Simulation summary

Within PBEsol, B1 I1 N2 Sr2 (space group R-3m) is found to have a C33 of 73.06 GPa, a C44 of 10.52 GPa, a VRH Poisson's ratio of 0.342, a longitudinal wave velocity of the polycrystalline aggregate of 4.051 km s⁻¹, a polycrystalline shear wave velocity of 1.984 km s⁻¹ and a θD from the mean sound velocity of 234.4 K.